DFT results

We ran r²SCAN+U on bilayer Ruddlesden–Popper La₃Ni₂O₇ (Cmcm, #63) and found that its color coordinate L* is 39, its redness (a*) is 3, its CIELAB b* is -5 and its colour coordinate C* (CIELAB) is 6.

When Sc₄Co₃Ga (P4/mmm, #123) is calculated with r²SCAN, the color coordinate L* is 72, the redness (a*) is -2, the CIELAB b* is -3 and the colour coordinate C* (CIELAB) is 3.